formula; symmetry; system; theory; ΔH_f [eV/atom]
orthorhombic AlTeI; Pnma; -; HSE06; -0.70
triclinic strontium magnesium cadmium sulfide SrMg8Cd3S12; P1; -; r2SCANh; -1.49
orthorhombic indium hafnium oxide In2HfO5; Cmcm; -; r²SCAN; -2.51
tetragonal intermetallic ZrMn4Ni15; P4/mmm; -; r²SCAN; -0.23
triclinic silver bismuth palladium selenide Ag18Bi5PdSe18; P1; -; r2SCAN+rVV10; -0.17
rhombohedral LaSiTe3; R-3; -; r2SCAN+rVV10; -0.92
hexagonal hafnium arsenide Hf35As; P-6m2; no spin; r²SCAN; -0.02
tetragonal indium molybdenum oxide InMo4O6; P4/mbm; -; r²SCAN; -1.74
orthorhombic intermetallic CrRh5; Cmmm; -; r²SCAN; -0.10
CsCl-type LiAu; -; -; r²SCAN; -0.53
triclinic ordered CuGa0.875Al0.125O2; P1; -; r²SCAN; -1.43
orthorhombic LaSb3O9; Cmcm; -; r2SCAN+rVV10; -2.08